DFT results

## KLaS2 in R-3m, (11-20) surface, 8.5 Å film
DFT-HSE06 results
ionization potential (IP): 5.07 eV

## Mg3Pb4Se7 in C2/m, (110) surface, 8.0 Å film
vdW-DF2 results
theoretical band gap: 1.81 eV

## Co4Rh7RuMo4 in No. 42
DFT-HSE06 results
theoretical band gap: 0.00 eV

## Nb2TiAs in No. 82
SevenNet-l3i5 (machine-learned potential) results
frequency of the lowest Γ-point optical mode (negative values denote imaginary frequencies): 56.33 cm^-1

## YScO3 in Pnma, (001) surface, 10.8 Å film
DFT-HSE06 results
surface energy: 1.46 J m⁻²

## Sc3AsSe in No. 11
DFT-PBEsol results
density of states within about 0.4 eV of the Fermi energy: 0.757 states/eV per atom

## RhGaSb in F-43m
DFT-PBEsol results
density of states within about 0.4 eV of the Fermi energy: 0.396 states/eV per atom

## beta-plumbic oxide, Ta incorporated on the Pb sublattice (TaPb), 1 in 8
DFT-PBEsol results
energy of substitution: -7.12 eV

## Co6PdFe2 in No. 12
DFT-HSE06 results
remark: doubtful: it includes the strain energy of another functional's geometry
formation energy per atom: -0.10 eV/atom

## MgSrBa2Si2 in No. 26
DFT-PBEsol results
polycrystalline transverse sound velocity: 2.246 km s⁻¹
elastic Debye temperature θ_D: 237.4 K

## Rh3Nb in No. 221, Cu incorporated on the Rh sublattice (CuRh), 16.7% Cu
HISS results
density of states within about 0.4 eV of the Fermi energy: 0.325 states/eV per atom

## Ag6Rh2Sc7Mg in No. 107
DFT-PBEsol results
V/N: 18.3 Å3/atom

## RhRuZr4 in No. 123, neutral antisite Zr on the Rh sublattice (ZrRh), 24-atom cell, from the pure elements
AM05 results
remark: doubtful: it includes the strain energy of another functional's geometry
defect formation energy: 2.18 eV

## NbZr5HfN7 in No. 160, neutral Zr-site vacancy (VZr) (site 1 of 5), 42-atom cell
DFT-HSE06 results
density of states within about 0.4 eV of the Fermi energy: 0.257 states/eV per atom

## (11-20) VTiN surface in No. 156, 5.8 Å film
optB88-vdW results
magnetization M: 0.18 μB per atom

## Si7C in No. 6, P incorporated on the Si sublattice (PSi) (site 5 of 7), 7.14% P
WC results
density of states within about 0.4 eV of the Fermi energy: 0.201 states/eV per atom

## Mo3V3B4 in No. 5, Cr incorporated on the vanadium sublattice (Cr_{V}) (6-fold site), 1 in 9
rMS-RPBEl results
remark: doubtful: it includes the strain energy of another functional's geometry
energy of substitution: 1.12 eV

## Cd8SSe7 in P3m1
DD-RSH-CAM+SOC results
theoretical widest band gap in the vicinity of the Fermi level: 1.845 eV
theoretical HOMO-LUMO energy gap ΔE_HL: 1.845 eV

## (100) Pd7Fe5 surface in No. 12, 6.6 Å film
DFT-PBEsol results
work function: 4.55 eV

## BiZrCd in No. 129
BEEF-vdW results
density of states within about 0.4 eV of the Fermi energy: 0.537 states/eV per atom

## GaAlInNAs2 in No. 1
PET-OMat-S (machine-learned potential) results
V/N: 20.4 Å3/atom

## dibarium silicate (Ba2SiO4) in No. 11, (010)-oriented surface, 14.2 Å film
DFT-HSE06 results
theoretical band gap: 4.81 eV

## (010) double perovskite ReLa2LiO6 surface, 5.7 Å film
DFT-r2SCAN results
mean distance to the closest neighbouring atom: 1.900 Å
height difference between the highest and lowest nuclei in the film: 6.258 Å
closest atom–atom distance: 1.757 Å

## Ti5C4O in No. 71
r²SCAN+rVV10 results
density of states within about 0.2 eV of the Fermi energy: 0.252 states/eV per atom